compound & symmetry & case & functional & remark & result \\
\hline
LaTe & Fm$\bar{3}$m, no. 225 & lattice fixed to that of LaSe & rSCAN & - & density of states within about 0.2 eV of the Fermi energy 0.518 states/eV per atom; mean Fermi speed 8.265 10⁵ m/s \\
SnGe & Imm2 & - & PBE & doubtful & density of states within about 0.2 eV of the Fermi energy 0.131 states/eV per atom \\